Simulation summary

Within HSE06+D3, monoclinic C8H6S2 (space group No. 14) (uniaxial [001] strain of +1.5%) is found to have a distance from hydrogen to the furthest atom in its first coordination sphere of 1.082 Å and a mean ε_trans of -0.640 %.
Within HSE06+D3, monoclinic Ge2H4O2SSe (space group No. 7) (pressurized to 1 GPa) is found to have a distance from hydrogen to the furthest atom in its first coordination sphere of 1.518 Å and a volume change of -6.034 %.
triclinic C7H5NO5 (space group No. 2) (under biaxial strain of -0.75% in the (001) plane) was studied in HSE06+D3, where its distance from hydrogen to the furthest atom in its first coordination sphere equals 1.082 Å.
Within HSE06+D3, triclinic C14H4S12 (space group No. 2) (pressurized to 4 GPa) is found to have a distance from hydrogen to the furthest atom in its first coordination sphere of 1.082 Å and a volume change of -19.54 %.
C18H16N2O4 (space group P-1) (at 4.5 GPa) was studied in r2SCAN+D3(BJ), where its distance from hydrogen to the furthest atom in its first coordination sphere equals 1.087 Å and its volume change equals -16.31 %.
Within r2SCAN+D3(BJ), triclinic C16H20S2 (space group No. 2) (pressurized to 1 GPa) is found to have a distance from hydrogen to the furthest atom in its first coordination sphere of 1.093 Å and a volume change of -6.799 %.
Within r2SCAN+D3(BJ), triclinic C22H8S6 (space group No. 2) is found to have a distance from hydrogen to the furthest atom in its first coordination sphere of 1.083 Å.
Within HSE06+D3, triclinic C16H10ZnN4O2 (space group No. 2) is found to have a distance from hydrogen to the furthest atom in its first coordination sphere of 1.086 Å.
C18H8N4O2 (space group C2/m) (at 2 GPa) was studied in r2SCAN+D3(BJ), where its distance from hydrogen to the furthest atom in its first coordination sphere equals 1.082 Å and its volume change equals -8.552 %.
CH8N4O4S (space group P-1) (at 0.5 GPa) was studied in r2SCAN+D3(BJ), where its distance from hydrogen to the furthest atom in its first coordination sphere equals 1.050 Å and its volume change equals -3.344 %.
Within HSE06+D3, monoclinic C10H8N6 (space group No. 4) (pressurized to 1 GPa) is found to have a distance from hydrogen to the furthest atom in its first coordination sphere of 1.083 Å and a volume change of -7.013 %.
triclinic C7H5Br2NO2 (space group No. 2) (uniaxial [001] strain of -3%) was studied in r2SCAN+D3(BJ), where its distance from hydrogen to the furthest atom in its first coordination sphere equals 1.088 Å.